Calculated properties

Compound	Space group	Case	Functional	Typical nearest-neighbor distance d(Ge–Ge) [Å]	Typical dNN(Ge→Mo) [Å]	Typical nearest-neighbor distance d(Mo–Mo) [Å]
cubic Mo	#229	Ge randomly substituted for Mo, 6.0 per 100 lattice sites	GGA-PBEsol	3.30	2.69	2.67